DFT results

According to rVV10, rhombohedral Ba₂Zn₃Ag (R3̄m, rhombohedral) has an electronic DOS in a window of about ±0.2 eV centered on the Fermi energy of 0.884 states/eV per atom.
At the DFT-HSE06 level, HgBe3S3Se (R3m) (+2% uniaxial strain along [11-20], other dimensions held) shows a calculated band gap of 2.25 eV.